First-principles data

With r²SCAN-D4/SMD//B3LYP-D4 with 12 explicit outer waters, we obtain for the aqueous-phase conversion of [WO3(OH)]⁻ to [WO2(C6H6O7)(OH)]⁻ by C6H8O7 with release of H2O (ligand, in any protonation state: citrate) (remark: not checked against measurements, and ωB97M-V/SMD's mean absolute error on binding constants is 1.8 log units) a log K at 25 °C of 8.8. With r²SCAN-D4/SMD//B3LYP-D4 with 12 explicit outer waters, we obtain for the conversion of [Ge(OH)4] to [Ge(C2H3O2)(OH)3(H2O)] by uptake of one C2H4O2 molecule in water (ligand, in any protonation state: acetate) (remark: not checked against measurements, and ωB97M-V/SMD's mean absolute error on binding constants is 1.8 log units) a log K at 25 °C of -0.6. With r²SCAN-D4/SMD//B3LYP-D4 with no outer waters, we obtain for the aqueous-phase conversion of [TeO(OH)5]⁻ to [TeO(C2H4NO2)(OH)4]⁻ by C2H5NO2 with release of H2O (ligand, in any protonation state: glycinate) (remark: not checked against measurements, and ωB97M-V/SMD's mean absolute error on binding constants is 8.1 log units) a log K at 25 °C of -2.7. With ωB97M-V/SMD//B3LYP-D4 with 12 explicit outer waters plus a DLPNO-CCSD(T) correction found without them, we obtain for the aqueous-phase conversion of [TaOF3(OH)(H2O)]⁻ to [TaF4(OH)2]⁻ by HF with release of H2O (remark: not checked against measurements, and ωB97M-V/SMD's mean absolute error on binding constants is 1.8 log units) a log K at 25 °C of 0.0. With r²SCAN-D4/SMD//B3LYP-D4 with no outer waters, we obtain for the aqueous-phase conversion of [NbOF(OH)3(H2O)]⁻ to [NbOF2(OH)2(H2O)]⁻ by HF with release of H2O (remark: not checked against measurements, and ωB97M-V/SMD's mean absolute error on binding constants is 8.1 log units) a log K at 25 °C of 10.0. With r²SCAN-D4/SMD//B3LYP-D4 with no outer waters and a literature proton hydration energy, we obtain for the ligand exchange [Pt(OH)4(H2O)2] + Cl⁻ + H⁺ ⇌ [PtCl(OH)3(H2O)2] + H2O in water (remark: not checked against measurements, and ωB97M-V/SMD's mean absolute error on binding constants is 8.1 log units) a log K at 25 °C of 14.9. With r²SCAN-D4/SMD//B3LYP-D4 with no outer waters, we obtain for [NbO(OH)3(H2O)2](aq) + C3H4O4 ⇌ [NbO(C3H2O4)(OH)(H2O)2](aq) + 2 H2O (ligand, in any protonation state: malonate) (remark: not checked against measurements, and ωB97M-V/SMD's mean absolute error on binding constants is 8.1 log units) a log K at 25 °C of 3.8. Calculations on the ligand exchange [Sn(OH)4(H2O)2] + Cl⁻ + H⁺ ⇌ [SnCl(OH)3(H2O)2] + H2O in water with LC-ωPBE-D3(BJ)/SMD//B3LYP-D4 with no outer waters and a literature proton hydration energy (remark: not checked against measurements, and ωB97M-V/SMD's mean absolute error on binding constants is 8.1 log units) yield a log K at 25 °C of 12.9. With ωB97M-V/SMD//B3LYP-D4 with 12 explicit outer waters plus a DLPNO-CCSD(T) correction found without them, we obtain for the aqueous-phase conversion of [NbOF4(H2O)]⁻ to [NbF5(OH)]⁻ by HF with release of H2O (remark: not checked against measurements, and ωB97M-V/SMD's mean absolute error on binding constants is 1.8 log units) a log K at 25 °C of -6.1. With ωB97M-V/SMD//B3LYP-D4 with 12 explicit outer waters plus a DLPNO-CCSD(T) correction found without them, we obtain for the reaction of [TaF3(OH)2(H2O)] with HF in water to give [TaF4(OH)(H2O)] and H2O (remark: not checked against measurements, and ωB97M-V/SMD's mean absolute error on binding constants is 1.8 log units) a log K at 25 °C of 4.7. With LC-ωPBE-D3(BJ)/SMD//B3LYP-D4 with no outer waters and a literature proton hydration energy, we obtain for the aqueous equilibrium [Zr(OH)4(H2O)2] + H2PO2⁻ + H⁺ ⇌ [Zr(H2PO2)(OH)3(H2O)2] + H2O (ligand, in any protonation state: hypophosphite) (remark: not checked against measurements, and ωB97M-V/SMD's mean absolute error on binding constants is 8.1 log units) a log K at 25 °C of 15.0. Calculations on the aqueous equilibrium [VO2(H2O)4]⁺ + C2H4O2 ⇌ [VO2(C2H4O2)(H2O)3]⁺ + H2O (ligand, in any protonation state: acetate) with r²SCAN-D4/SMD//B3LYP-D4 with 12 explicit outer waters (remark: not checked against measurements, and ωB97M-V/SMD's mean absolute error on binding constants is 1.8 log units) yield a log K at 25 °C of -0.9. Calculations on [Ti(C6H4O2)(OH)2(H2O)2](aq) + C6H6O2 ⇌ [Ti(C6H4O2)2(H2O)2](aq) + 2 H2O (ligand, in any protonation state: catecholate) with r²SCAN-D4/SMD//B3LYP-D4 with no outer waters (remark: not checked against measurements, and ωB97M-V/SMD's mean absolute error on binding constants is 8.1 log units) yield a log K at 25 °C of 3.0. With r²SCAN-D4/SMD//B3LYP-D4 with no outer waters, we obtain for the aqueous equilibrium [TaO(OH)3(H2O)2] + C5H8O2 ⇌ [Ta(C5H7O2)(OH)4] + 2 H2O (ligand, in any protonation state: acetylacetonate) (remark: not checked against measurements, and ωB97M-V/SMD's mean absolute error on binding constants is 8.1 log units) a log K at 25 °C of 10.5. Calculations on [MoO2F3(OH)]²⁻ + HF ⇌ [MoO2F4]²⁻ + H2O in water with ωB97M-V/SMD//B3LYP-D4 with 12 explicit outer waters plus a DLPNO-CCSD(T) correction found without them (remark: not checked against measurements, and ωB97M-V/SMD's mean absolute error on binding constants is 1.8 log units) yield a log K at 25 °C of 3.7. Calculations on the aqueous equilibrium [Ru(HO2)(OH)3(H2O)2] + H2O2 ⇌ [Ru(HO2)2(OH)2(H2O)2] + H2O (ligand, in any protonation state: peroxide) with ωB97M-V/SMD//B3LYP-D4 with no outer waters (remark: not checked against measurements, and ωB97M-V/SMD's mean absolute error on binding constants is 8.1 log units) yield a log K at 25 °C of 2.9 and a standard reaction Gibbs energy at 25 °C of -16.4 kJ/mol.